Calculated properties

InSb (F-43m) with Ca on 3.12% of the In sites (4.5×10²⁰ cm⁻³), periodic array of neutral dopants, at the undoped r2SCAN+rVV10 lattice, no spin-orbit coupling by TASK on r²SCAN geometries (remark: the same calculation in HSE06 missed its lab check) => absorption-edge blueshift 0.476 eV, hole optical effective mass 0.416 m_e, bare plasma energy 1.22 eV